First-principles data

decomposition of surface-bound HCHO to surface-bound CH2 and oxygen adatom on Ni(111)
functional: optB88-vdW//rev-vdW-DF2
remark: the same calculation in rev-vdW-DF2 missed its lab check
activation barrier from the adsorbed reactant: 0.89 eV
energy of the transition state relative to the gas-phase reactant: -0.13 eV

decomposition of surface-bound CF3C(O)CC(O)CF2O to surface-bound CF2C(O)CC(CF3)O and oxygen adatom on Cu(111)
functional: optB88-vdW//rev-vdW-DF2
remark: the same calculation in rev-vdW-DF2 missed its lab check
activation barrier from the adsorbed reactant: 1.41 eV

reaction Ru(dmbd)* → Ru* + dmbd* on Ru(0001), dmbd: 2,3-dimethylbutadiene
functional: r2SCAN+rVV10//rev-vdW-DF2
remark: the same calculation in rev-vdW-DF2 missed its lab check; DFT didn't follow the whole path
activation barrier from the adsorbed reactant: 0.70 eV

decomposition of surface-bound MoO2Cl to surface-bound MoOCl and oxygen adatom on Mo(110)
functional: r2SCAN+rVV10//rev-vdW-DF2
remark: the same calculation in rev-vdW-DF2 missed its lab check
activation barrier from the adsorbed reactant: 0.41 eV

reaction SiOCH(CH2N(CH3)2)(CH3)* → dmap* + Si* on Ni/Si-terminated NiSi(111), dmap: 1-dimethylamino-2-propoxide
functional: r2SCAN+rVV10//rev-vdW-DF2
remark: the same calculation in rev-vdW-DF2 missed its lab check; a lower path, on which other bonds change too, may exist; a much lower path may exist
activation barrier from the adsorbed reactant: 1.32 eV

reaction Sc(MeCp)2* → Sc(cyclo[C(CH2)CHCHCHCH])(MeCp)* + H* on Al/Sc-terminated Al3Sc(111)
functional: r2SCAN+rVV10//rev-vdW-DF2
remark: the same calculation in rev-vdW-DF2 missed its lab check
activation barrier from the adsorbed reactant: 1.31 eV

SiHN(C(CH3)(NCH3))(CH3)* → SiN(C(CH3)(NCH3))(CH3)* + H* on Si-terminated RhSi(011) (MnP-type, b < a < c)
functional: RPBE//rev-vdW-DF2
activation barrier from the adsorbed reactant: 0.21 eV

decomposition of surface-bound CF3CHO to surface-bound CF3CO and hydrogen adatom on Ir(111)
functional: RPBE//rev-vdW-DF2
remark: the saddle is mainly another motion than the bond's breaking
activation barrier from the adsorbed reactant: 0.09 eV
energy of the transition state relative to the gas-phase reactant: 0.07 eV

conversion of the ring species cyclo[CH2CH2CH2CH2CH]* to cyclo[CH2CH2CH2CHCH]* with release of H* onto N/Ti-terminated TiN(100)
functional: r2SCAN+rVV10//rev-vdW-DF2
remark: the same calculation in rev-vdW-DF2 missed its lab check
activation barrier from the adsorbed reactant: 1.18 eV

splitting of Al(CH3)2Cl2* into Al(CH3)Cl2* and CH3* on the Al3Ti(110) surface with aluminum as the outermost layer
functional: RPBE//rev-vdW-DF2
activation barrier from the adsorbed reactant: 0.93 eV

cyclo[C(CH2CH3)(SiI3)CHCHCHCH]* → EtCp* + SiI3* on Si-terminated CoSi2(111)
functional: optB88-vdW//rev-vdW-DF2
remark: the same calculation in rev-vdW-DF2 missed its lab check
activation barrier from the adsorbed reactant: 0.93 eV
energy of the transition state relative to the gas-phase reactant: -0.03 eV

dissociation of adsorbed AlH3F into adsorbed AlH2F and an adsorbed H atom on Al-terminated γ-TiAl(110)
functional: r2SCAN+rVV10//rev-vdW-DF2
remark: the same calculation in rev-vdW-DF2 missed its lab check; a bond is so stretched that an adsorbate may be little more than its pieces; the slab's lower magnetic state isn't used
activation barrier from the adsorbed reactant: 0.25 eV

splitting of Rh(CO)2* into co-products Rh(CO)* and CO* on the (111) face of rhodium
functional: r2SCAN+rVV10//rev-vdW-DF2
remark: the same calculation in rev-vdW-DF2 missed its lab check; the slab's lower magnetic state isn't used
activation barrier from the adsorbed reactant: 0.35 eV

dissociation of adsorbed TiF2 into TiF* and F* on Si-terminated C54 TiSi2(111)
functional: optB88-vdW//rev-vdW-DF2
remark: the same calculation in rev-vdW-DF2 missed its lab check
activation barrier from the adsorbed reactant: 0.35 eV

surface step RuH(PF3)(ads) → Ru(PF3)(ads) + H(ads) on CsCl-structured RuSi(110) with mixed Ru/Si termination
functional: r2SCAN+rVV10//rev-vdW-DF2
remark: the same calculation in rev-vdW-DF2 missed its lab check
activation barrier from the adsorbed reactant: 0.69 eV

decomposition of adsorbed SiClOCH(CH2N(CH3)2)(CH3) to adsorbed dmap and SiCl on silicon-terminated NiSi2(111), dmap: 1-dimethylamino-2-propoxide
functional: r2SCAN+rVV10//rev-vdW-DF2
remark: the same calculation in rev-vdW-DF2 missed its lab check
activation barrier from the adsorbed reactant: 0.20 eV